Computed values

Compound	Symmetry	Case	Theory	Computed band gap Eg [eV]
AsHS₂	Pna2₁	start: r²SCAN	GW (G0W0 from r2SCAN)	4.06